We ran PBEsol on orthorhombic CsKPdCl4 [Pmmm] (-1.5% biaxial strain in the (001) plane) and found that its total (electronic + ionic) dielectric constant is 5.1.
When monoclinic Ba4Mg2BiAsSb2 [Pm] is calculated with HSE12s+SOC, the calculated smallest direct gap is 0.786 eV.